compound; symmetry; method; crystal density [g cm⁻³]
LaRuZn3; No. 11; r2SCAN; 8.08
Co7Pt6; No. 166; r2SCAN; 15.5